compound & space group & theory & result \\
\hline
Ba$_3$Fe$_2$HfO$_8$ & P$\bar{3}$m1 & r2SCAN+U & effective mass of electrons in the (001) plane 5.3 m_e; electron effective mass m$_e$* along the c direction 32 m_e \\
Na$_3$YSc$_2$Te$_6$ & C2/m & r2SCAN+rVV10 & electron effective mass along the b axis 0.52 m_e; conduction-band effective mass at 3° from the a axis 0.54 m_e; conduction-band effective mass at 3° from the normal to the (001) plane 0.93 m_e \\